First-principles data

Crystal; Space group; System; Theory; Remark; Substitution energy [eV]
ZnSnPSb; No. 24; substitutional Se impurity at the P site (Se(P)), on 1 of 8 sublattice sites; r2SCAN+D3(BJ); -; 0.00
D022 TiAl3; I4/mmm; V substituting for Al (site 2 of 2), 1 in 27; DFT-PBEsol; -; 1.25
InSbS; No. 12; substitutional O impurity at the S site (O(S)), on 1 of 12 sublattice sites; rVV10; -; -0.99
Sr5RhAg2; No. 2; substitutional Ru impurity at the Rh site (Ru(Rh)), on 1 of 4 sublattice sites; DFT-HSE06; -; 2.15
Ti6Ga2C; No. 189; substitutional Nb impurity at the Ti site (Nb(Ti)) (14-fold site), on 1 of 18 sublattice sites; DFT-HSE06; -; 0.27
ordered In0.8Ga0.2P0.4Sb0.6; No. 1; substitutional Zn impurity at the In site (Zn(In)) (site 1 of 4), on 1 of 16 sublattice sites; PET-OMat-S (machine-learned potential); -; 0.18
AgIn6Au5Sn3; No. 1; substitutional Ga impurity at the In site (Ga(In)) (site 1 of 6), on 1 of 12 sublattice sites; DFT (LDA); doubtful: it includes the strain energy of another functional's geometry; 0.18
AgInGa2; No. 123; substitutional Au impurity at the Ag site (Au(Ag)), on 1 of 8 sublattice sites; DFT-r2SCAN; -; -0.42
ZrPd2O6; No. 162; substitutional Ir impurity at the Pd site (Ir(Pd)), on 1 of 6 sublattice sites; SevenNet-0 (machine-learned potential); -; -1.58
SrSnO3; No. 74; substitutional Ti impurity at the Sr site (Ti(Sr)), on 1 of 8 sublattice sites; optB88-vdW; doubtful: it includes the strain energy of another functional's geometry; 2.21
Sc6P3As2Sb; No. 2; substitutional Mg impurity at the Sc site (Mg(Sc)) (next to 2 As, 3 P and 1 Sb), on 1 of 18 sublattice sites; PET-OMat-S (machine-learned potential); -; 2.21
LiAuP2; No. 9; substitutional Cu impurity at the Au site (Cu(Au)), on 1 of 10 sublattice sites; DFT-PBEsol; -; 0.58
TiW6; No. 166; substitutional Ta impurity at the Ti site (Ta(Ti)), on 1 of 4 sublattice sites; optB88-vdW; doubtful: it includes the strain energy of another functional's geometry; 0.20
ScIn2CrO6; R3; Ga substituting for In (site 2 of 2), 1 in 8; DFT-HSE06; -; -0.46
Zr5Ru6Al; No. 12; substitutional Ta impurity at the Zr site (Ta(Zr)) (site 3 of 3), on 1 of 10 sublattice sites; vdW-DF3-opt2; doubtful: it includes the strain energy of another functional's geometry; 0.35
D019 Ti3Sn; -; substitutional Ir impurity at the Sn site (Ir(Sn)), on 1 of 6 sublattice sites; DFT-r2SCAN; -; 0.04
ordered Hg0.25Zn0.75Se0.5Te0.5; No. 156; substitutional Sb impurity at the Se site (Sb(Se)) (next to 4 Zn), on 1 of 8 sublattice sites; DFT-HSE06; doubtful: it includes the strain energy of another functional's geometry; 2.22
rhombohedral GeTe; -; substitutional Ag impurity at the Ge site (Ag(Ge)), on 1 of 16 sublattice sites; WC; doubtful: it includes the strain energy of another functional's geometry; 0.40
Co3CdN; No. 221; substitutional C impurity at the N site (C(N)), on 1 of 7 sublattice sites; DFT-PBEsol; -; 0.64
Ga5Al3As6Sb2; Pm; Se substituting for Sb (next to 1 Al and 3 Ga), 1 in 4; DFT (LDA); doubtful: it includes the strain energy of another functional's geometry; -0.23
GaAl2N2As; No. 156; substitutional Zn impurity at the Al site (Zn(Al)) (site 3 of 4), on 1 of 16 sublattice sites; DFT-PBEsol; doubtful; 1.02
Ti2In5; No. 127; substitutional Sn impurity at the Ti site (Sn(Ti)), on 1 of 8 sublattice sites; r2SCAN+SOC; doubtful: it includes the strain energy of another functional's geometry; 1.82
AuCu I; -; substitutional Co impurity at the Cu site (Co(Cu)), on 1 of 16 sublattice sites; r2SCAN+rVV10; doubtful; 0.81
Sr2ScTaO6; No. 12; substitutional Nb impurity at the Ta site (Nb(Ta)), on 1 of 4 sublattice sites; DFT-HSE06; -; 0.77